DFT results

Within B3LYP-D4/C-PCM with 12 explicit outer waters, the aqueous [BiCl3(H2O)3] complex (singlet with an octahedral ligand arrangement) is found to have a mean bond length from Bi to Cl of 2.680 Å, a mean bond length from Bi to water of 2.550 Å, a number of hydrogen bonds donated to the outer waters of 6 and a number of hydrogen bonds accepted from the outer waters of 6.